Computed values

Y3Cu2Au [P4/mmm]
functional: DFT (PBEsol)
bulk modulus B: 83 GPa

SrY2F8 [P4/mmm]
functional: vdW-DF-C09
bulk modulus B: 71 GPa

ordered Hg0.5Zn0.5S0.5Se0.5 [P63mc]
functional: DFT (PBEsol)
bulk modulus B: 62 GPa

Zr4P [Pm-3m]
functional: PET-OMat-S (machine-learned potential)
bulk modulus B: 101 GPa

Ba2AlAgO4 [P4/mmm]
functional: HSE06 hybrid DFT
bulk modulus B: 102 GPa

Sc4CoAu2Ga [R-3m]
functional: DFT (PBEsol)
bulk modulus B: 112 GPa

NbC [P63/mmc]
functional: PET-MAD-S 1.6 (machine-learned potential)
bulk modulus B: 258 GPa
experiment: NbC (NaCl type, Fm-3m): bulk modulus 311 GPa

Cd7Cu [Fmmm], same cell size and shape as Ag7Cu
functional: r2SCAN meta-GGA
bulk modulus B: 158 GPa